Calculated properties

Within HSE06 on r2SCAN geometries, a Ga atom (neighbours O at 1.85, 1.88, 1.92 and 2.00 Å; nearest metal Ga at 3.18 Å; 1.77 Å from the defect) at an O vacancy (charge +1; the missing O was bonded to 1 In and 2 Ga; nearest metals Ga at 1.8 Å, In at 2.0 Å, Ga at 2.5 Å, Ga at 3.4 Å and Ga at 3.5 Å) in a-In-Ga-O (cation ratio In:Ga = 1:5) (remark: not checked against measurements; a learned potential made the glass; this method's Ga and In couplings were 30 to 70% too small in two measured radicals; the isotropic part lacks core polarization) is found to have a ⁶⁹Ga Fermi-contact hyperfine constant of 464 MHz, a principal value of A(⁶⁹Ga) with the smallest magnitude of 449 MHz, a principal ⁶⁹Ga HFCC (middle in magnitude) of 451 MHz and a ⁶⁹Ga hyperfine principal value (largest in magnitude) of 492 MHz. Within HSE06 on r2SCAN geometries, a Ga atom (neighbours O at 1.84, 1.88, 1.90, 2.09 and 2.10 Å; nearest metal Zn at 3.04 Å; 4.66 Å from the defect) at an O vacancy holding one H (charge 0; as H on metal; the missing O was bonded to 1 In and 2 Ga; nearest metals Ga at 1.6 Å, Ga at 1.9 Å, In at 2.5 Å, Zn at 3.3 Å and In at 3.5 Å) in amorphous In-Ga-Zn oxide (In:Ga:Zn = 1:3:2) (remark: not checked against measurements; a learned potential made the glass; it may ionize in a larger cell; this method's Ga and In couplings were 30 to 70% too small in two measured radicals; the isotropic part lacks core polarization; this form is never the stable one in HSE06) is found to have a ⁶⁹Ga Fermi-contact hyperfine constant of 80.5 MHz, a principal value of A(⁶⁹Ga) with the smallest magnitude of 77.5 MHz, a principal ⁶⁹Ga HFCC (middle in magnitude) of 77.7 MHz and a ⁶⁹Ga hyperfine principal value (largest in magnitude) of 86.1 MHz. A Ga atom (neighbours O at 1.88, 1.89, 1.90, 2.01 and 2.09 Å; nearest metal Ga at 2.80 Å; 4.26 Å from the defect) at an O vacancy (charge +1; the missing O was bonded to 2 Ga; nearest metals Ga at 1.8 Å, Ga at 1.9 Å, Ga at 2.6 Å, Ga at 3.6 Å and Ga at 3.6 Å) in amorphous Ga2O3 was studied in r2SCAN meta-GGA (remark: not checked against measurements; a learned potential made the glass; the structure isn't a minimum in HSE06; this method's Ga and In couplings were 30 to 70% too small in two measured radicals; the isotropic part lacks core polarization; this form is never the stable one in HSE06), where its ⁶⁹Ga Fermi-contact hyperfine constant equals 26.7 MHz, its principal value of A(⁶⁹Ga) with the smallest magnitude equals 25.2 MHz, its principal ⁶⁹Ga HFCC (middle in magnitude) equals 25.3 MHz and its ⁶⁹Ga hyperfine principal value (largest in magnitude) equals 29.4 MHz. A Ga atom (neighbours O at 1.81, 1.82, 1.82 and 1.93 Å; nearest metal Ga at 2.87 Å; 3.09 Å from the defect) at an O vacancy holding one H (charge 0; as H on metal; the missing O was bonded to 2 Ga and 1 Zn; nearest metals Ga at 1.8 Å, Ga at 2.0 Å, Zn at 2.4 Å, Ga at 3.1 Å and Ga at 3.1 Å) in amorphous Ga-Zn oxide (Ga:Zn = 5:1) was studied in r2SCAN meta-GGA (remark: not checked against measurements; a learned potential made the glass; this method's Ga and In couplings were 30 to 70% too small in two measured radicals; the isotropic part lacks core polarization; this form is never the stable one in HSE06), where its ⁶⁹Ga Fermi-contact hyperfine constant equals -33.8 MHz, its principal value of A(⁶⁹Ga) with the smallest magnitude equals -33.0 MHz, its principal ⁶⁹Ga HFCC (middle in magnitude) equals -33.6 MHz and its ⁶⁹Ga hyperfine principal value (largest in magnitude) equals -35.0 MHz. A Ga atom (neighbours O at 1.79, 1.85 and 1.93 Å; nearest metal Zn at 2.92 Å; 1.85 Å from the defect) with the most spin in its sphere at an O vacancy (charge +1; the missing O was bonded to 1 In and 2 Ga; nearest metals Ga at 1.9 Å, In at 2.2 Å, Ga at 2.6 Å, Zn at 3.2 Å and Zn at 3.3 Å) in amorphous InGaZnO4 of low density (4.75 g/cm³) was studied in r2SCAN meta-GGA (remark: not checked against measurements; a learned potential made the glass; this method's Ga and In couplings were 30 to 70% too small in two measured radicals; the isotropic part lacks core polarization; this form is never the stable one in HSE06), where its ⁶⁹Ga Fermi-contact hyperfine constant equals 1141 MHz, its principal value of A(⁶⁹Ga) with the smallest magnitude equals 1090 MHz, its principal ⁶⁹Ga HFCC (middle in magnitude) equals 1095 MHz and its ⁶⁹Ga hyperfine principal value (largest in magnitude) equals 1239 MHz. Within r2SCAN meta-GGA, a Ga atom (neighbours O at 1.80, 1.85, 1.85 and 1.88 Å; nearest metal Zn at 2.94 Å; 2.54 Å from the defect) at interstitial H (charge 0; as H on metal; nearest metals Zn at 1.7 Å, Zn at 1.7 Å, Ga at 2.5 Å, Zn at 2.9 Å and In at 3.4 Å) in amorphous In-Ga-Zn oxide (In:Ga:Zn = 1:3:6) (remark: a learned potential made the glass; the structure isn't a minimum in HSE06; this method's Ga and In couplings were 30 to 70% too small in two measured radicals; the isotropic part lacks core polarization; this form is never the stable one in HSE06) is found to have a ⁶⁹Ga Fermi-contact hyperfine constant of -28.3 MHz, a principal value of A(⁶⁹Ga) with the smallest magnitude of -27.7 MHz, a principal ⁶⁹Ga HFCC (middle in magnitude) of -28.3 MHz and a ⁶⁹Ga hyperfine principal value (largest in magnitude) of -28.8 MHz. A Ga atom (neighbours O at 1.91, 1.91, 1.95, 2.00 and 2.08 Å; nearest metal Zn at 2.89 Å; 4.31 Å from the defect) at an O vacancy (charge +1; the missing O was bonded to 2 Ga and 1 Zn; nearest metals Ga at 1.7 Å, Ga at 1.8 Å, Zn at 2.2 Å, Zn at 3.0 Å and Ga at 3.0 Å) in amorphous Ga-Zn oxide (Ga:Zn = 2:1) was studied in r2SCAN meta-GGA (remark: not checked against measurements; a learned potential made the glass; this method's Ga and In couplings were 30 to 70% too small in two measured radicals; the isotropic part lacks core polarization; this form is never the stable one in HSE06), where its ⁶⁹Ga Fermi-contact hyperfine constant equals 100 MHz, its principal value of A(⁶⁹Ga) with the smallest magnitude equals 96.0 MHz, its principal ⁶⁹Ga HFCC (middle in magnitude) equals 96.0 MHz and its ⁶⁹Ga hyperfine principal value (largest in magnitude) equals 107 MHz. Within LAK on r2SCAN geometries, a Ga atom (neighbours O at 1.83, 1.84, 1.89 and 1.92 Å; nearest metal Ga at 2.73 Å; 2.02 Å from the defect) at an O vacancy (charge +1; the missing O was bonded to 1 In and 2 Ga; nearest metals In at 1.7 Å, Ga at 2.0 Å, Ga at 2.0 Å, Ga at 3.6 Å and Ga at 3.8 Å) in amorphous In-Ga-Zn oxide (In:Ga:Zn = 1:2:1) (remark: not checked against measurements; a learned potential made the glass; the isotropic part lacks core polarization; this form is never the stable one in HSE06) is found to have a ⁶⁹Ga Fermi-contact hyperfine constant of 28.4 MHz, a principal value of A(⁶⁹Ga) with the smallest magnitude of 20.0 MHz, a principal ⁶⁹Ga HFCC (middle in magnitude) of 22.1 MHz and a ⁶⁹Ga hyperfine principal value (largest in magnitude) of 43.2 MHz. A Ga atom (neighbours O at 1.78, 1.84, 1.85 and 1.87 Å; nearest metal Zn at 2.70 Å; 2.51 Å from the defect) at interstitial H (charge 0; as H on metal; nearest metals Zn at 1.8 Å, Zn at 2.3 Å, Zn at 2.3 Å, Ga at 2.3 Å and Ga at 2.5 Å) in amorphous In-Ga-Zn oxide (In:Ga:Zn = 4:1:1) was studied in HSE06 on r2SCAN geometries (remark: a learned potential made the glass; the structure isn't a minimum in HSE06; this method's Ga and In couplings were 30 to 70% too small in two measured radicals; the isotropic part lacks core polarization; this form is never the stable one in HSE06), where its ⁶⁹Ga Fermi-contact hyperfine constant equals -36.9 MHz, its principal value of A(⁶⁹Ga) with the smallest magnitude equals -36.0 MHz, its principal ⁶⁹Ga HFCC (middle in magnitude) equals -36.4 MHz and its ⁶⁹Ga hyperfine principal value (largest in magnitude) equals -38.3 MHz. A Ga atom (neighbours O at 1.82, 1.83 and 1.91 Å; nearest metal Ga at 2.81 Å; 2.03 Å from the defect) with the most spin in its sphere at an O vacancy (charge +1; the missing O was bonded to 1 In, 1 Ga and 1 Zn; nearest metals Ga at 2.0 Å, Zn at 2.2 Å, In at 2.3 Å, In at 2.9 Å and Zn at 3.2 Å) in amorphous indium gallium zinc oxide with an atomic ratio of In:Ga:Zn = 2:1:3 was studied in LAK on r2SCAN geometries (remark: not checked against measurements; a learned potential made the glass; the isotropic part lacks core polarization; this form is never the stable one in HSE06), where its ⁶⁹Ga Fermi-contact hyperfine constant equals 1649 MHz, its principal value of A(⁶⁹Ga) with the smallest magnitude equals 1580 MHz, its principal ⁶⁹Ga HFCC (middle in magnitude) equals 1583 MHz and its ⁶⁹Ga hyperfine principal value (largest in magnitude) equals 1784 MHz. A Ga atom (neighbours O at 1.84, 1.84, 1.85 and 1.87 Å; nearest metal Ga at 3.18 Å; 3.1 Å from the defect) at interstitial H (charge 0; as H on metal; nearest metals Zn at 1.7 Å, Zn at 2.0 Å, Ga at 3.0 Å, Ga at 3.1 Å and Ga at 3.1 Å) in a-Ga-Zn-O (cation ratio Ga:Zn = 1:1) was studied in r2SCAN meta-GGA (remark: a learned potential made the glass; this method's Ga and In couplings were 30 to 70% too small in two measured radicals; the isotropic part lacks core polarization; this form is never the stable one in HSE06), where its ⁶⁹Ga Fermi-contact hyperfine constant equals -13.1 MHz, its principal value of A(⁶⁹Ga) with the smallest magnitude equals -11.6 MHz, its principal ⁶⁹Ga HFCC (middle in magnitude) equals -13.3 MHz and its ⁶⁹Ga hyperfine principal value (largest in magnitude) equals -14.3 MHz. A Ga atom (neighbours O at 1.82, 1.84, 1.84 and 1.88 Å; nearest metal In at 3.05 Å; 4.82 Å from the defect) at an O vacancy (charge +1; the missing O was bonded to 2 In and 2 Ga; nearest metals Ga at 1.8 Å, Ga at 1.9 Å, In at 2.6 Å, In at 2.9 Å and Ga at 3.4 Å) in a-In-Ga-O (cation ratio In:Ga = 2:1) was studied in r2SCAN meta-GGA (remark: not checked against measurements; a learned potential made the glass; this method's Ga and In couplings were 30 to 70% too small in two measured radicals; the isotropic part lacks core polarization; this form is never the stable one in HSE06), where its ⁶⁹Ga Fermi-contact hyperfine constant equals 86.6 MHz, its principal value of A(⁶⁹Ga) with the smallest magnitude equals 82.8 MHz, its principal ⁶⁹Ga HFCC (middle in magnitude) equals 83.2 MHz and its ⁶⁹Ga hyperfine principal value (largest in magnitude) equals 93.7 MHz.